Computed values

HSE12s gives Nb₂Ni₃Ti [P4/mmm, no. 123] (remark: doubtful: it relaxed to a cell whose proportions differ from the given one's by over 8%) a computed band gap of 0.00 eV.
DD-r²SCANH+SOC predicts that Bi₂Pb₃S₆ [R-3m, no. 166] has a computed band gap of 0.67 eV.
r2SCAN meta-GGA gives TaNbV2C2 [P3m1] a product of resistivity and electron mean free path along the c direction of 23.67 10⁻¹⁶ Ω m².
r2SCAN meta-GGA gives FeGaSn [F-43m, no. 216] (remark: not the ground state; doubtful) a heat of formation of 0.35 eV/atom.
DFT (PBEsol) predicts that AlCa₃O [Pm-3m, no. 221] (remark: without LO-TO splitting) has a maximum zone-center phonon frequency (no LO-TO splitting) of 283 1/cm.
HSE06 hybrid DFT gives CoNiS₂ [R-3m, no. 166] a V/N of 16.3 Å³/atom.
DFT (PBEsol) predicts that Mo₂Nb [P4/mmm, no. 123] has a compression modulus of 247 GPa.
DFT (PBEsol) gives HfZrMn4 [F-43m] (-1% uniaxial strain along [110]) a magnetization M of 0.45 μB per atom.
DFT-LDA predicts that Be₂PbTe₄Zn [P3m1, no. 156] has a computed minimum direct band gap of 1.043 eV.
PET-OMat-S (machine-learned potential) gives Mn3Pt2 [P4/mmm] (+2% uniaxial strain along [100]) (remark: not the ground state) a lowest zone-centre optic mode frequency (negative when imaginary) of 44.00 1/cm.
DFT (PBEsol) predicts that Ti [P6/mmm, no. 191] has an in-plane ρλ product of 13.34 10⁻¹⁶ Ω m² and a product of resistivity and electron mean free path along the c direction of 14.85 10⁻¹⁶ Ω m².
r2SCAN meta-GGA predicts that AgPdTi₂ [P4/mmm, no. 123] has a heat of formation of -0.20 eV/atom.
HSE06 hybrid DFT gives Ag₂Cu₂SbSn [P4mm, no. 99] a V/N of 18.5 Å³/atom.
MACE-MPA-0 (machine-learned potential) gives HfZr3Mo4N4 [I4mm] a C44 of 91.90 GPa, a Poisson's ratio (Voigt–Reuss–Hill average) of 0.308, a polycrystalline P-wave velocity of 6.904 km s⁻¹, a polycrystalline transverse sound velocity of 3.636 km s⁻¹ and a θD^el of 508.0 K.
r2SCAN meta-GGA gives GeRu₂SiY [I4mm, no. 107] (+3% biaxial strain in (001), no Poisson relaxation) a mean nearest-neighbour distance of 2.568 Å, a shortest Si nearest-neighbour distance of 2.388 Å and a maximum first-shell bond length around silicon of 2.636 Å.
r2SCAN meta-GGA predicts that KAgCl2 [R-3m] has a heat of formation of -1.34 eV/atom.
r²SCAN+SOC predicts that As₆Ga₇N [I-4m2, no. 119] has a mh* (harmonic average over directions) of 0.093 m_0.
DFT-LDA gives O₆Pb₂ScTa [Amm2, no. 38] (remark: doubtful) a conduction-band effective mass of 1.18 m_0.
DFT (PBEsol) predicts that F₆TiZn [Fm-3m, no. 225] has a modulus of rigidity (Hill average) of 34.91 GPa, an E_VRH of 93.04 GPa, a C11 of 193.6 GPa, a C12 of 42.11 GPa and a C44 of 19.54 GPa.
AM05 gives Au₂CdPbS₂Se₂ [Fmm2, no. 42] a V/N of 26.6 Å³/atom.
DFT (PBEsol) predicts that AsCdPd₅ [P4/mmm, no. 123] has a computed band gap of 0.00 eV.
HSE06+BSE predicts that Al₂MgO₆Sn [R3, no. 146] ((0001) plane strained biaxially by +1%) has a n_BSE(589 nm) of 1.919.
HISS predicts that HgPbSe₄Sn₂ [Pmmm, no. 47] has a computed band gap of 0.00 eV.
PET-OMat-S (machine-learned potential) gives Al₅As₆In [P-31m, no. 162] (-1% axial strain in the [1-100] direction) a V/N of 19.6 Å³/atom.